KIBr2 (R-3m), (11-20) surface, 7.9 Å film
functional: DFT-HSE06
mean nearest-neighbour (NN) spacing: 2.850 angstrom
slab thickness d between the centres of the outermost atoms: 5.240 angstrom
minimum atomic pair distance r_min: 2.696 angstrom

PtPb2 (I4/mcm), As substituting for Pb, 1 in 16
functional: DFT-HSE06
density of states within about 0.4 eV of the Fermi energy: 0.413 states/eV per atom

tetragonal NbVB (I4/mmm, #139), (1 0 0) surface plane, t_film = 4.9 Å
functional: DFT-PBEsol
E_vac − E_F: 4.1 eV

monoclinic Zr₄Ta₂Si₅ (C2/m, #12)
functional: DFT-r2SCAN
elastic Debye temperature θ_D: 333.6 K

rhombohedral ZrGe₄SiN₈ (R3m, #160), neutral V(N) (next to 3 Ge and 1 Si), supercell size: 28 atoms
functional: DD-r²SCANH
remark: doubtful
calculated max. energy gap near E_F: 0.577 eV
total magnetization of the cell: 1 μB

trigonal In₂AlN₂As (P3m1, #156), neutral V(N) (next to 4 In), pure-element reservoirs, 24-atom supercell
functional: DFT-PBEsol
E_form: 1.3 eV

orthorhombic ordered ZnS₀.₇₅Te₀.₂₅ (Amm2, #38)
functional: DFT-r2SCAN
a: 3.948 angstrom
cell parameter along the b axis: 7.899 angstrom
lattice constant c: 11.13 angstrom

tetragonal BaSe₂S (P-42₁m, #113)
functional: GW (G0W0@HSE06)
calculated max. energy gap near E_F: 2.577 eV
calculated highest occupied to lowest unoccupied eigenvalue gap: 2.577 eV